Calculated properties

We ran r²SCAN+rVV10 on a Ru atom (bonded to 6 C, and to 4 W of the surface) of intact adsorbed Ru(EtCp)2 on bare (110)-oriented tungsten surface (surface concentration Γ = 0.88 nm⁻²) (remark: partly dissociated, with a bond stretched by over 18%) and found that its shortest Ru–C bond length is 2.24 Å, its length of the longest ruthenium–carbon bond is 2.34 Å, its min. Ru-W bond length (to surface) is 2.52 Å, its maximum Ru–W bond distance to the substrate is 3.04 Å and its vertical distance above the highest heavy atom of the adsorbate-free surface is 2.1 Å. We ran r²SCAN+rVV10 on a Ru atom (bonded to 10 C, and to Hf of the surface) of intact adsorbed RuCp2 on HfO2 (amorphous, 6.7 surface F per nm²) (surface concentration Γ = 0.84 nm⁻²) (remark: one small patch, and a learned potential made the glass; the surface is metastable, as it has a lower form) and found that its shortest Ru–C bond length is 2.17 Å, its length of the longest ruthenium–carbon bond is 2.21 Å, its Ru–Hf bond length to the surface is 3.57 Å and its vertical distance above the highest heavy atom of the adsorbate-free surface is 0.0 Å.